First-principles data

cubic CuPdRuGe (F4̄3m) / r2SCAN / minimum Pd–Cu interatomic distance 2.59 Å / minimum Ru–Cu interatomic distance 2.59 Å / minimum Ru–Ge interatomic distance 2.59 Å
La2NiPd (Amm2) / r2SCAN / minimum Ni–Pd interatomic distance 2.89 Å / minimum La–Ni interatomic distance 3.05 Å / minimum La–Pd interatomic distance 3.05 Å
Bi2(SO4)3 (P21/c) / r2SCAN / minimum S–O interatomic distance 1.47 Å / minimum Bi–O interatomic distance 2.27 Å
monoclinic InBa₂Ge₂ (C2/m) / r2SCAN / distance between nearest germanium atoms 2.50 Å / minimum In–Ge interatomic distance 2.78 Å / minimum Ba–Ge interatomic distance 3.33 Å
monoclinic ZrSc₅P₆ (C2/m) / r2SCAN / minimum Sc–P interatomic distance 2.65 Å / minimum Zr–P interatomic distance 2.65 Å
Y2GaSi (Amm2) / r2SCAN / minimum Ga–Si interatomic distance 2.53 Å / minimum Y–Ga interatomic distance 3.01 Å / minimum Y–Si interatomic distance 3.01 Å
YSc5Se6 (C2/m) / r2SCAN / minimum Sc–Se interatomic distance 2.70 Å / minimum Y–Se interatomic distance 2.82 Å
orthorhombic AgGdRaSe₃ (Cmcm) / r²SCAN+rVV10 / minimum Ag–Se interatomic distance 2.62 Å / minimum Gd–Se interatomic distance 2.90 Å / minimum Ra–Se interatomic distance 3.31 Å
monoclinic Ga₇Pt₄Sr₃ (C2/m) / r2SCAN / minimum Pt–Ga interatomic distance 2.54 Å / minimum Sr–Pt interatomic distance 3.01 Å / minimum Sr–Ga interatomic distance 3.12 Å
hexagonal Ni₇Mg₄La₂₃ (P6₃mc) / r2SCAN / minimum La–Ni interatomic distance 2.81 Å / distance between nearest magnesium atoms 3.15 Å / distance between nearest lanthanum atoms 3.48 Å
cubic GaMn₄Hf (F4̄3m) / r2SCAN / distance between nearest manganese atoms 2.45 Å / minimum Mn–Ga interatomic distance 2.90 Å / minimum Hf–Mn interatomic distance 2.91 Å
tetragonal Ni₂Fe₅ (I4/mmm) / r2SCAN / minimum Fe–Ni interatomic distance 2.41 Å / distance between nearest iron atoms 2.47 Å
tetragonal MgCaF₄ (P4/nbm) / r2SCAN / minimum Mg–F interatomic distance 1.92 Å / minimum Ca–F interatomic distance 2.34 Å
triclinic C₁₂H₁₄Cl₂N₂OSZn (P1̄) / r²SCAN+rVV10 / minimum H–C interatomic distance 1.08 Å / minimum N–C interatomic distance 1.33 Å / minimum O–S interatomic distance 1.53 Å / minimum Zn–O interatomic distance 2.10 Å / minimum Zn–Cl interatomic distance 2.30 Å
rhombohedral Ag₁₆MgSr₂ (R3m) / r2SCAN / minimum Mg–Ag interatomic distance 2.73 Å / distance between nearest silver atoms 2.78 Å / minimum Sr–Ag interatomic distance 3.40 Å
tetragonal Pt₆NiCo (P4/mmm) / r2SCAN / minimum Co–Pt interatomic distance 2.73 Å / minimum Ni–Pt interatomic distance 2.73 Å / distance between nearest platinum atoms 2.73 Å
orthorhombic RuCa₂B₁₀ (Pbam) / r2SCAN / distance between nearest boron atoms 1.66 Å / minimum Ru–B interatomic distance 2.21 Å / minimum Ca–B interatomic distance 2.91 Å
tetragonal Y₄P₃S (I4/mmm) / r2SCAN / minimum Y–P interatomic distance 2.78 Å / minimum Y–S interatomic distance 2.82 Å
K2HgPo2 (Ibam) / r²SCAN+rVV10 / minimum Hg–Po interatomic distance 2.97 Å / minimum K–Hg interatomic distance 3.52 Å
tetragonal NbZnMg₃₀O₃₂ (P4/mmm) / r2SCAN / minimum Mg–O interatomic distance 2.01 Å / minimum Zn–O interatomic distance 2.01 Å / minimum Nb–O interatomic distance 2.21 Å
monoclinic Co₂TlO₄ (P2/m) / r²SCAN+U / minimum Co–O interatomic distance 1.86 Å / minimum Tl–O interatomic distance 2.75 Å
tetragonal Pt₆NiW (I4/mmm) / r2SCAN / minimum Ni–Pt interatomic distance 2.65 Å / minimum W–Pt interatomic distance 2.65 Å / distance between nearest platinum atoms 2.75 Å
Sc2PdIn (P4/mmm) / r2SCAN / minimum Sc–Pd interatomic distance 2.85 Å / minimum Sc–In interatomic distance 3.11 Å
monoclinic Pd₂Ba₆N (P2₁/c) / r2SCAN / minimum Ba–N interatomic distance 2.69 Å / minimum Ba–Pd interatomic distance 3.19 Å
monoclinic Ga₄Ag₂Mg₃ (C2/m) / r2SCAN / distance between nearest gallium atoms 2.53 Å / minimum Ag–Ga interatomic distance 2.57 Å / minimum Mg–Ga interatomic distance 2.84 Å
PbAc2MgO6 (P21/c) / r2SCAN / minimum Mg–O interatomic distance 2.10 Å / minimum Pb–O interatomic distance 2.17 Å / minimum Ac–O interatomic distance 2.50 Å
triclinic In₂Zn₂HgCl₆ (P1̄) / r²SCAN+rVV10 / minimum Zn–Cl interatomic distance 2.23 Å / minimum In–Cl interatomic distance 2.98 Å / minimum Hg–In interatomic distance 3.11 Å
tetragonal In₂HgF₂ (I4/mmm) / r2SCAN / minimum In–F interatomic distance 2.43 Å / minimum Hg–In interatomic distance 3.43 Å
orthorhombic InMg₅Sr₆ (Cmmm) / r2SCAN / minimum Sr–In interatomic distance 3.54 Å / minimum Sr–Mg interatomic distance 3.57 Å
Na3Cd2CoO6 (C2/m) / r²SCAN+U / minimum Co–O interatomic distance 1.91 Å / minimum Cd–O interatomic distance 2.24 Å / minimum Na–O interatomic distance 2.30 Å
monoclinic OsCd₂MgO₆ (P2₁/c) / r2SCAN / minimum Os–O interatomic distance 1.90 Å / minimum Mg–O interatomic distance 2.05 Å / minimum Cd–O interatomic distance 2.24 Å
MgTe (R-3m) / r²SCAN+rVV10 / minimum Mg–Te interatomic distance 2.78 Å